DFT results

Rh3Ir (P6_3/mmc, No. 194) / r2SCAN+SOC / electronic density of states near the Fermi level (within about 0.4 eV): 1.463 states/eV per atom
Ta5V5Ru2 (Pmmm, No. 47), periodic 1/1 multilayer / MS-PBEl / electronic density of states near the Fermi level (within about 0.4 eV): 0.945 states/eV per atom
SrCu3Si (P4/nmm, No. 129) / r2SCAN+SOC / electronic density of states near the Fermi level (within about 0.4 eV): 0.420 states/eV per atom
LiCoIrSi (P3m1), 3 + 3 superlattice / DFT (PBEsol) / electronic density of states near the Fermi level (within about 0.4 eV): 0.533 states/eV per atom / Voigt–Reuss–Hill shear modulus: 124.0 GPa / modulus of elasticity (Hill average): 312.5 GPa / Poisson's ratio (Hill): 0.260 / aggregate compressional wave velocity VP: 5.950 km/s / polycrystalline transverse sound velocity: 3.388 km/s
CoIr2PdSi2Ge2 (Pm, No. 6), periodic 1/1 multilayer / DFT (PBEsol) / electronic density of states near the Fermi level (within about 0.4 eV): 0.350 states/eV per atom
Cd2HfAlPd4 (P4/mmm), 1 + 1 superlattice / optB86b-vdW / electronic density of states near the Fermi level (within about 0.4 eV): 0.463 states/eV per atom
Ni3Sn (P63/mmc) / r2SCAN-L / electronic density of states near the Fermi level (within about 0.4 eV): 0.823 states/eV per atom
zinc blende gallium bismuthide / r2SCAN+rVV10 / electronic density of states near the Fermi level (within about 0.4 eV): 0.092 states/eV per atom
Hf2OsAl3 (P63/mmc) / HISS / electronic density of states near the Fermi level (within about 0.4 eV): 0.450 states/eV per atom
Ni2B (dinickel boride) (I4/mcm, No. 140) / rev-vdW-DF2 / electronic density of states near the Fermi level (within about 0.4 eV): 0.645 states/eV per atom
Ti3Ag3Pt2 (R-3m, No. 166), periodic 2/2 multilayer / DFT (PBEsol) (remark: doubtful) / electronic density of states near the Fermi level (within about 0.4 eV): 0.994 states/eV per atom
CoNiGa2 (P4/mmm, No. 123), periodic 3/3 multilayer / HSE06 hybrid DFT / electronic density of states near the Fermi level (within about 0.4 eV): 0.321 states/eV per atom / spin polarization near EF: -12.30 % / maximum local spin moment: 1.235 μ_B
Nb2Fe (I4/mmm) / DFT (PBEsol) / electronic density of states near the Fermi level (within about 0.4 eV): 0.941 states/eV per atom / spin polarization near EF: 27.65 % / maximum local spin moment: 1.089 μ_B / magnetocrystalline anisotropy energy (positive for an easy axis): 0.004 meV per atom / Ku: 0.043 MJ/m³ / orbital contribution to the magnetic moment of the most magnetic element: 0.026 μ_B
Sr2Pt4SnGeSi2 (P2_1/m, No. 11), periodic 2/2 multilayer / r2SCAN meta-GGA (remark: doubtful: the cells may differ in a second way, such as a distortion that only some of them made, so their differences needn't come from the stated change) / electronic density of states near the Fermi level (within about 0.4 eV): 0.398 states/eV per atom
LaZrScSi (Amm2, No. 38), periodic 1/1 multilayer / BEEF-vdW / electronic density of states near the Fermi level (within about 0.4 eV): 1.260 states/eV per atom
Zr2NbVC2N2 (Pmm2, No. 25), periodic 1/1 multilayer / DFT (PBEsol) / electronic density of states near the Fermi level (within about 0.4 eV): 0.399 states/eV per atom / maximum zone-centre vibrational frequency of the computational cell: 725.8 1/cm
Ta2Pd (P4/nmm) / revTPSS / electronic density of states near the Fermi level (within about 0.4 eV): 0.787 states/eV per atom
HfLi2Au2Hg (Cm, No. 8) / r2SCAN+SOC / electronic density of states near the Fermi level (within about 0.4 eV): 0.368 states/eV per atom
MnCoPt2 (P4/mmm) / DFT (PBEsol) (remark: not the ground state) / electronic density of states near the Fermi level (within about 0.4 eV): 1.200 states/eV per atom / spin polarization near EF: 2.24 % / maximum local spin moment: 3.148 μ_B / orbital contribution to the magnetic moment of the most magnetic element: 0.064 μ_B
V2Ru3Ir3 (R-3m, No. 166), periodic 1/1 multilayer / r2SCAN meta-GGA / electronic density of states near the Fermi level (within about 0.4 eV): 0.801 states/eV per atom
Ti2TaMoGeSi (P4mm), 1 + 1 superlattice / DFT-LDA / electronic density of states near the Fermi level (within about 0.4 eV): 0.706 states/eV per atom
ZrTiIr4Cu2 (P4/mmm, No. 123), periodic 1/1 multilayer / r2SCAN meta-GGA (remark: doubtful: the average over energy may be far from the value at the Fermi level itself, and can even change the other way) / electronic density of states near the Fermi level (within about 0.4 eV): 0.701 states/eV per atom
MnP-type zirconium monotelluride / r2SCAN meta-GGA / electronic density of states near the Fermi level (within about 0.4 eV): 0.444 states/eV per atom
CaCuAuSn2 (P2/c, No. 13), periodic 2/2 multilayer / r2SCAN+D3(BJ) / electronic density of states near the Fermi level (within about 0.4 eV): 0.364 states/eV per atom